We ran r2SCAN+rVV10 on RuRhTe4(001) surface (P21/c) (slab thickness = 12.8 Å) and found that its work function is 4.61 eV.
We ran r2SCAN meta-GGA on Ir3Pt (I4/mmm) and found that its lattice constant a is 3.861 Å and its cell length c is 7.755 Å.
We ran rMS-RPBEl on delafossite PdCoO2 and found that its average DOS within approximately ±0.4 eV of the Fermi level is 0.178 states/eV per atom.
We ran GAM on Zr4CoAg(101) surface (P4/mcc) (slab thickness = 6.2 Å) and found that its work function is 3.36 eV.
When a (110) film of CaMgAuIn (thickness: approx. 12 Å, indexing: ordered cell, substitution: Zn for outermost In) is calculated with HSE12s, the theoretical band gap E_g is 0.00 eV.
When Co substituting for Pd in PdZn7 (Fm-3m) (1 in 4) is calculated with GGA-PBEsol (remark: doubtful), the substitution energy E_sub is 1.00 eV.
When As2OSe2 (C2/m) is calculated with HSE06+D3, the atomic volume is 21.1 Å³/atom.
We ran DFT-LDA on BaSrBiF2(100) surface (I4mm) (slab thickness = 4.1 Å) (remark: doubtful) and found that its work function is 3.09 eV.
Experimentally, YScO3 (amorphous) has a band gap of 6.0 eV (film). When Co_Sc in YScO3 (Pnma) (1 out of 8) is calculated with DD-RSH-CAM, the theoretical largest eigenvalue gap in the neighborhood of the Fermi level is 6.694 eV and the theoretical energy gap between occupied and unoccupied states is 6.694 eV.
When SrCaAg4Al4 (Imma) is calculated with HSE06 hybrid DFT, the average DOS within approximately ±0.4 eV of the Fermi level is 0.428 states/eV per atom and the ΔH_mix relative to SrAg2Al2 (P4/nmm) and CaAg2Al2 (P4/nmm) is 0.111 meV/atom.
As measured, SnO2 (P42/mnm) has a band gap of 3.6 eV (tetragonal). We ran evGW0@r2SCAN on cassiterite (SnO2) and found that its theoretical band gap E_g is 3.19 eV.
When In5N2PAs2(11-20) surface (R3m) (slab thickness = 3.9 Å) is calculated with r2SCAN+SOC (remark: doubtful: it includes the strain energy of another functional's geometry), the surface energy γ is 0.38 J/m².